crystal  case  functional  remark  clamped-ion piezoelectric constant e33 [C/m²]  internal-strain part of the piezoelectric constant e33 [C/m²]  clamped-ion elastic constant C33 [GPa]
wurtzite GaN with Zn on 4.17% of the cation sites and O on 4.17% of the anion sites  zero external stress, random alloy modelled by one Ga46Zn2N46O2 SQS, no domain walls  r2SCAN+rVV10  -  -0.86  1.67  458
HfO2 (polar orthorhombic Pca2₁) doped with Sc on 6.25% of the cation sublattice and charge-balanced by vacancies on 1.56% of O sites  single-domain (001) epitaxial film at -2% in-plane biaxial strain, single Hf30Sc2O63 SQS, 1 ∥ long axis, 3 ∥ polarization defined relative to the fluorite phase  r2SCAN+rVV10  -  0.63  -1.32  468
wurtzite AlN alloyed with Ga and Lu at 4.17% and 4.17% of the cation sites, respectively  zero external stress, random alloy modelled by one Al44Ga2Lu2N48 SQS, no domain walls  r2SCAN+rVV10  -  -0.47  2.00  458
wurtzite-type Al0.67Sc0.33N with charge-balanced vacancy concentrations of 2.08% on the cation sublattice and 2.08% on the N sublattice  zero external stress, random alloy modelled by one Al31Sc16N47 SQS, no domain walls  r2SCAN+rVV10  -  -0.44  3.06  347
wurtzite-type AlN with indium on 16.7% of the cation sites, filling adjoining basal planes sequentially  relaxed lattice, Al40In8N48 simulation cell, single ferroelectric domain  r2SCAN+rVV10  -  -0.52  1.82  456
wurtzite-structure GaN with 16.7% of its cation sites occupied by B  film orientation (0001), -3% biaxial strain, single quasi-random Ga40B8N48 supercell, mono-domain  r2SCAN+rVV10  -  -1.01  0.76  556
polar orthorhombic (Pca21) ZrO2 with Ce on 12.5% of the cation sites  stress-free, one quasi-random Zr28Ce4O64 cell, single domain, axis 1 the long one and 3 along the polarization as counted from fluorite  r2SCAN+rVV10  -  0.65  -2.49  412
polar orthorhombic (Pca21) ZrO2  (101) film at +1% biaxial strain, single domain, axis 1 the long one and 3 along the polarization as counted from fluorite  r2SCAN+rVV10  -  0.66  -2.26  418
wurtzite-structure Ga0.75Sc0.25N with 8.33% of its cation sites occupied by B  zero external stress, random alloy modelled by one Ga32Sc12B4N48 SQS, no domain walls  r2SCAN+rVV10  -  -0.86  2.43  409
polar orthorhombic (Pca21) ZrO2 with Sr on 3.12% of the cation sites and compensating vacancies on 1.56% of the O sites  (111) film at +2% biaxial strain, one quasi-random Zr31SrO63 cell, single domain, axis 1 the long one and 3 along the polarization as counted from fluorite  r2SCAN+rVV10  -  0.60  -2.03  399
wurtzite-structure Al0.75Sc0.25N with 16.7% of its cation sites occupied by La  film orientation (0001), +2% biaxial strain, single quasi-random Al28Sc12La8N48 supercell, mono-domain  r2SCAN+rVV10  -  -0.53  3.05  317
Al-doped ferroelectric orthorhombic ZrO2 (Pca2_1, 12.5% of cation sites) with charge-compensating vacancies on 3.12% of the O sites and the dopants successively filling adjacent cation planes perpendicular to the a axis  no applied stress, Zr28Al4O62 model cell, single-domain crystal, axis convention: 1 the longest axis, 3 parallel to P on the fluorite-referenced branch  r2SCAN+rVV10  the polar phase is strongly distorted  0.45  -1.97  439